{"compound": "Hg2Zn3Te2SSe2", "space_group": "Cm", "method": "r²SCAN", "remark": "doubtful: it includes the strain energy of another functional's geometry", "energy relative to the composition-weighted average of Hg2Zn3S3Se2 and Hg2Zn3Te3Se2 in their R3m forms [meV per atom]": 16.54}